DFT results

[r²SCAN] Hf₂ZrNb in P4/mmm, no. 123: Zr-projected spin moment magnitude from a calculation with spin-orbit coupling = 0.23 Bohr magnetons, Nb-projected spin moment magnitude from a calculation with spin-orbit coupling = 0.38 Bohr magnetons
[r²SCAN] RbCuUS₃ in Cmcm, no. 63: U-projected spin moment magnitude from a calculation with spin-orbit coupling = 1.81 Bohr magnetons, total spin moment (SOC included) = 1.89 μB per formula unit
[r2SCAN+rVV10] Na₂Ca₃PaTe₆ in C2/m, no. 12: Pa-projected spin moment magnitude from a calculation with spin-orbit coupling = 0.98 Bohr magnetons
[r²SCAN] ScHfCuZn in F-43m: Sc-projected spin moment magnitude from a calculation with spin-orbit coupling = 0.21 Bohr magnetons, Hf-projected spin moment magnitude from a calculation with spin-orbit coupling = 0.21 Bohr magnetons, total spin moment (SOC included) = 0.79 μB per formula unit
[r²SCAN] SrIrO4 in Cmc21: Ir-projected spin moment magnitude from a calculation with spin-orbit coupling = 0.85 Bohr magnetons
[r²SCAN] YbNb₂O₆ in C2/m, no. 12: Yb-projected spin moment magnitude from a calculation with spin-orbit coupling = 0.19 Bohr magnetons, total spin moment (SOC included) = 0.07 μB per formula unit
[r2SCAN+U] Ra₃CoTa₂O₉ in P3̄m1, no. 164: Co-projected spin moment magnitude from a calculation with spin-orbit coupling = 2.67 Bohr magnetons
[r²SCAN] TlCuPu2O8 in Cmmm: Cu-projected spin moment magnitude from a calculation with spin-orbit coupling = 0.63 Bohr magnetons, Pu-projected spin moment magnitude from a calculation with spin-orbit coupling = 2.15 Bohr magnetons
[r²SCAN] Pu(BF₄)₃ in P6₃/m, no. 176: Pu-projected spin moment magnitude from a calculation with spin-orbit coupling = 4.37 Bohr magnetons, total spin moment (SOC included) = 4.85 μB per formula unit
[r²SCAN] U3HfZr2N6 in C2/m: U-projected spin moment magnitude from a calculation with spin-orbit coupling = 1.52 Bohr magnetons, total spin moment (SOC included) = 6.02 μB per formula unit
[r²SCAN] Ca₂Pt₂O₇ in Fd3̄m, no. 227: Pt-projected spin moment magnitude from a calculation with spin-orbit coupling = 0.02 Bohr magnetons, total spin moment (SOC included) = 0.37 μB per formula unit
[r2SCAN+U] K2FePuO6 in Fm-3m: Fe-projected spin moment magnitude from a calculation with spin-orbit coupling = 3.92 Bohr magnetons, Pu-projected spin moment magnitude from a calculation with spin-orbit coupling = 1.35 Bohr magnetons, total spin moment (SOC included) = 5.93 μB per formula unit